the aqueous equilibrium [Co(H2O)6]²⁺ + C5H7NO4²⁻ ⇌ [Co(C5H7NO4)(H2O)3] + 3 H2O, ligand, in any protonation state: L-glutamate by PBE0-D3(BJ)/SMD//B3LYP-D4 with 12 explicit outer waters (remark: the same calculation in ωB97M-V/SMD missed its lab check; the method's mean absolute error on like measurements is 3.3 log units) => base-10 logarithm of the binding constant K at 25 °C 12.0
[Ir(H2O)6]³⁺(aq) + SO4²⁻(aq) ⇌ [Ir(SO4)(H2O)5]⁺(aq) + H2O, ligand, in any protonation state: sulfate by ωB97M-V/C-PCM//B3LYP-D4 with no outer waters (remark: the same calculation in ωB97M-V/SMD missed its lab check) => base-10 logarithm of the binding constant K at 25 °C 31.6
aqueous equilibrium [Au(H2O)2]⁺ + C10H12N2O8⁴⁻ ⇌ [Au(C10H13N2O8)(OH)]³⁻ + H2O, ligand, in any protonation state: ethylenediaminetetraacetate by ωB97M-V/SMD//B3LYP-D4 with no outer waters (remark: this method missed its lab check; the method's mean absolute error on like measurements is 9.3 log units) => base-10 logarithm of the binding constant K at 25 °C 20.3, Δ_rG⦵(25 °C) -116.2 kJ mol⁻¹
aqueous-phase complex formation equilibrium [Rh(H2O)6]³⁺ + CH2N5⁻ ⇄ [Rh(CH3N5)(OH)(H2O)4]²⁺ + H2O, ligand, in any protonation state: 5-aminotetrazolate by r2SCAN-D4/SMD//B3LYP-D4 with no outer waters (remark: the same calculation in ωB97M-V/SMD missed its lab check; the method's mean absolute error on like measurements is 10.1 log units) => base-10 logarithm of the binding constant K at 25 °C 24.6